Calculated properties

We ran HSE on C substituting for O in tetragonal barium titanate in P4mm (Wyckoff 2c, CN = 2 (Ti), d_avg = 1.99 Å) (remark: the perfect host is probably unstable at 0 K) and found that its shortest C–O bond length, q = +6 is 1.28 Å and its off-center displacement of C (charge state +6) is 2.52 Å.